{"compound": "cubic cesium hexachloropalladate(IV) (Cs2PdCl6)", "space_group": "Fm-3m", "method": "r²SCAN+rVV10", "magnetization M [μB/atom]": 0.00}
{"compound": "cubic perovskite barium zirconate", "method": "r2SCAN", "magnetization M [μB/atom]": 0.00}
{"compound": "NaAlTe2", "space_group": "Pna21", "method": "r²SCAN+rVV10", "magnetization M [μB/atom]": 0.00}
{"compound": "triclinic Cd3GaSb3", "space_group": "P-1", "method": "r²SCAN+rVV10", "magnetization M [μB/atom]": 0.00}
{"compound": "Zr2Ti3ZnSb3", "space_group": "P63/mcm", "method": "PBE", "magnetization M [μB/atom]": 0.00}
{"compound": "monoclinic Sn(BH4)2", "space_group": "C2", "method": "r²SCAN+rVV10", "magnetization M [μB/atom]": 0.00}
{"compound": "monoclinic Mn(NH3)S", "space_group": "P21/m", "method": "r²SCAN+rVV10", "magnetization M [μB/atom]": 0.00}
{"compound": "rhombohedral strontium hydride (SrH2)", "space_group": "R-3m", "method": "HSEsol", "magnetization M [μB/atom]": 0.00}
{"compound": "tetragonal VMnSb", "space_group": "P4/nmm", "method": "r2SCAN", "magnetization M [μB/atom]": 0.00}
{"compound": "MgPdBr6", "space_group": "R3", "method": "r²SCAN+rVV10", "magnetization M [μB/atom]": 0.00}
{"compound": "orthorhombic WIF2", "space_group": "Cmcm", "method": "r²SCAN+U+rVV10", "magnetization M [μB/atom]": 0.00}
{"compound": "orthorhombic SrLaNiO4", "space_group": "Cmcm", "method": "r2SCAN", "magnetization M [μB/atom]": 0.00}
{"compound": "orthorhombic U2O2Cl5", "space_group": "Cmcm", "method": "r2SCAN", "magnetization M [μB/atom]": 0.33}
{"compound": "orthorhombic yttrium oxychloride (YOCl)", "space_group": "Pmmn", "method": "HSE06+D3", "magnetization M [μB/atom]": 0.00}
{"compound": "triclinic LaB2O4Cl", "space_group": "P-1", "method": "PBEsol", "magnetization M [μB/atom]": 0.00}
{"compound": "hexagonal Mg2OsSi", "space_group": "P63/mmc", "method": "r2SCAN", "magnetization M [μB/atom]": 0.00}
{"compound": "hexagonal Hf3Ir3BeSi2", "space_group": "P-62m", "method": "r2SCAN", "magnetization M [μB/atom]": 0.00}
{"compound": "monoclinic FeNiSiP", "space_group": "P21/m", "method": "r2SCAN", "magnetization M [μB/atom]": 0.00}
{"compound": "orthorhombic BaSm2Te4", "space_group": "Pnma", "method": "r²SCAN+rVV10", "remark": "4f moments left out", "magnetization M [μB/atom]": 0.00}
{"compound": "Sr2Ag17", "space_group": "R-3m", "method": "r2SCAN", "magnetization M [μB/atom]": 0.00}
{"compound": "orthorhombic Na2FeF4", "space_group": "Pbam", "method": "r2SCAN", "remark": "the magnetic order is undecided", "magnetization M [μB/atom]": 0.57}
{"compound": "orthorhombic MnFe2As3", "space_group": "Cmc21", "method": "r2SCAN", "magnetization M [μB/atom]": 0.00}
{"compound": "TiMo2C2", "space_group": "Pbcn", "method": "PBEsol", "magnetization M [μB/atom]": 0.00}
{"compound": "tetragonal RbCuCoS2", "space_group": "I-4m2", "method": "r2SCAN", "magnetization M [μB/atom]": 0.00}
{"compound": "trigonal Ni4B3N3", "space_group": "P3m1", "method": "r2SCAN", "magnetization M [μB/atom]": 0.29}
{"compound": "LaNi4B4", "space_group": "P42/n", "method": "PBE", "magnetization M [μB/atom]": 0.00}
{"compound": "tetragonal Sr2FeOsO6", "space_group": "P4/m", "method": "r²SCAN+U", "magnetization M [μB/atom]": 0.00}
{"compound": "monoclinic Ba2SrV2O8", "space_group": "C2/m", "method": "r2SCAN", "magnetization M [μB/atom]": 0.00}
{"compound": "Ce2Ni5Zn2", "space_group": "R-3m", "method": "PBE", "magnetization M [μB/atom]": 0.00}
{"compound": "Cs3AgI4", "space_group": "I-43m", "method": "r²SCAN+rVV10", "magnetization M [μB/atom]": 0.00}
{"compound": "tetragonal CsRb2(BF4)F2", "space_group": "P-4m2", "method": "r2SCAN", "magnetization M [μB/atom]": 0.00}
{"compound": "clinopyroxene LiGe2VO6", "method": "r²SCAN+U", "magnetization M [μB/atom]": 0.00}